Computed values

We ran r2SCAN meta-GGA on Ge3Si6C in Cm (-1.5% uniaxial strain along [001]) and found that its lowest optical phonon at the zone centre (negative if imaginary) is 103.7 cm⁻¹.
We ran HSE06 hybrid DFT on tetragonal SrRuFeB2 in I-4m2, tetragonal and found that its lowest optical phonon at the zone centre (negative if imaginary) is 87.77 cm⁻¹.
When beta-strontium bromide is calculated with HSE06+D3, the lowest optical phonon at the zone centre (negative if imaginary) is 104.9 cm⁻¹.
We ran GGA-PBEsol on trigonal B2NP in P3m1, trigonal (P = 4 GPa) and found that its lowest optical phonon at the zone centre (negative if imaginary) is 264.3 cm⁻¹.
We ran GGA-PBEsol on orthorhombic ordered Mg0.75Zn0.25O in Pmmm, orthorhombic (P = 8 GPa) and found that its lowest optical phonon at the zone centre (negative if imaginary) is 168.0 cm⁻¹, its mean lattice thermal conductivity at 300 K is 26.54 W/(m K) and its mean lattice thermal conductivity at 300 K with a single isotope of each element is 27.84 W/(m K).
We ran PET-OMat-S (machine-learned potential) on orthorhombic silicon carbide in Amm2, orthorhombic and found that its lowest optical phonon at the zone centre (negative if imaginary) is 70.24 cm⁻¹.
We ran HSE06 hybrid DFT on monoclinic FeNi2Te4 in C2/m, monoclinic ((001) biaxial strain, ε = +3%) and found that its lowest optical phonon at the zone centre (negative if imaginary) is 28.59 cm⁻¹.
We ran SevenNet-l3i5 (machine-learned potential) on Mg2GaSi in Amm2 (-0.75% uniaxial strain along [100]) and found that its lowest optical phonon at the zone centre (negative if imaginary) is 92.66 cm⁻¹.